Calculated properties

[DFT (r2SCAN)] Al4 Au1 Zn1 (P4/mmm): ρλ figure of merit along the worst transport axis = 22.7 ×10⁻¹⁶ Ω m²
[r²SCAN+rVV10] ordered Cs1.5Na0.5NpSe3 (C2/m): DOS effective mass md* of the conduction band = 15 mₑ, conduction band effective density of states Nc at 300 K = 1.5e+21 per cm³, separation between the lowest conduction band and the next one of the same spin = 0.07 eV, hole effective mass mh* = 16 mₑ, hole DOS mass mdh = 7.9 mₑ, effective valence band density of states (300 K) = 5.6e+20 per cm³